{"compound": "reaction Rh(EtCp)* + H* → Rh* + EtCpH* on Rh(100)", "system": "EtCpH: 1-ethylcyclopentadiene", "method": "harmonic transition-state theory on optB88-vdW//rev-vdW-DF2", "remark": "the same calculation in rev-vdW-DF2 missed its lab check on barriers; the path may rise further; only an estimate, as no saddle converged", "base-10 logarithm of the per-site forward rate constant in s⁻¹ at 200 °C and unit coverages": -9.1, "base-10 logarithm of the per-site forward rate constant in s⁻¹ at 300 °C and unit coverages": -5.6, "base-10 logarithm of the per-site forward rate constant in s⁻¹ at 400 °C and unit coverages": -3.1, "300 °C reverse rate constant per site at unit coverages, log10(k/s⁻¹)": 0.0}
{"compound": "SiCl4 adsorbed on Ni-terminated δ-Ni2Si(100) (axes b < a < c) precovered with 13.4 Si per nm²", "system": "1.05 nm² cell", "method": "rev-vdW-DF2", "q_Bader(ads) [e]": -0.05, "work function shift upon adsorption [eV]": -0.12, "highest harmonic vibrational frequency of the adsorbate [cm-1]": 596}
{"compound": "the reaction CH3N(CH3)CH2C(CH3)O* → CH3N(CH3)CHC(CH3)O* + H* on Al/Cu-terminated η2-CuAl(001) (axes b < c < a)", "method": "r²SCAN+rVV10//rev-vdW-DF2", "remark": "the same calculation in rev-vdW-DF2 missed its lab check; a much lower path may exist", "transition-state energy relative to the adsorbed reactant [eV]": 1.27, "energy of the activated complex relative to the reactant in the gas phase [eV]": -1.67}
{"compound": "Ru diffusion along the coincident-site Cu(111)/Si₃N₄(0001) heterointerface (β-Si₃N₄)", "system": "9:1 coincidence cell, rotation angle 0°, Si₃N₄ strained by -0.3% and -0.3%", "method": "RPBE", "remark": "the same calculation in r2SCAN missed its lab check; an idealized interface", "activation enthalpy of diffusion in the [1̄01] direction, including any defect formation enthalpy [eV]": 2.17, "activation enthalpy of diffusion in the [12̄1] direction, including any defect formation enthalpy [eV]": 2.17}